Calculated properties

According to r2SCAN+rVV10, a free-standing Hf0.5Zr0.5O2 slab (parent phase: polar orthorhombic Pca21, orientation: (010), cation layers: 8) (polar axis [001], Hf planes alternating with Zr planes, O → 2 F substitution at a coverage of 2 per 27 Å² on each surface) (remark: not checked against measurements) has an effective coordination number in cation layer 1 (counted from the surface, mean of both faces) of 6.7, an effective coordination number in cation layer 2 (counted from the surface, mean of both faces) of 6.5, an effective coordination number in cation layer 3 (counted from the surface, mean of both faces) of 6.7 and an effective coordination number in cation layer 4 (counted from the surface, mean of both faces) of 6.7. At the r2SCAN+rVV10 level, a t-ZrO2 (101) slab in vacuum (P42/nmc, 5 cation layers) (hkl in the 3.6 × 3.6 × 5.2 Å cell setting, 1×2 surface supercell, pristine surfaces) (remark: not checked against measurements) shows an effective coordination number in cation layer 1 (counted from the surface, mean of both faces) of 5.6, an effective coordination number in cation layer 2 (counted from the surface, mean of both faces) of 6.8 and an effective coordination number in cation layer 3 (counted from the surface, mean of both faces) of 6.8.